At the harmonic transition-state theory on rev-vdW-DF2 level, the reaction Ti(CH3CH(CH3)O)2* + H* → Ti(CH3CH(CH3)O)* + CH3CH(CH3)OH* on Si-terminated C49-TiSi2(021) (axes a < c < b) (remark: this method missed its lab check on barriers; the surface itself rearranges; only an estimate, as no saddle converged) shows a log10 of the forward rate constant in site⁻¹ s⁻¹ at 200 °C and unit coverages of -3.9, a log10 of the forward rate constant in site⁻¹ s⁻¹ at 300 °C and unit coverages of -0.7 and a log10 of the forward rate constant in site⁻¹ s⁻¹ at 400 °C and unit coverages of 1.6.
At the harmonic transition-state theory on rev-vdW-DF2 level, the step in which adsorbed Al(C2H5)3 and adsorbed TiF4 react to give adsorbed Al(C2H5)3F and adsorbed TiF3 on Al-terminated Al3Ti(110) (remark: this method missed its lab check on barriers; only an estimate, as no saddle converged; a reactant or product has no intact minimum) shows a log10 kb (s⁻¹ per site, unit coverages) at 300 °C of 7.0.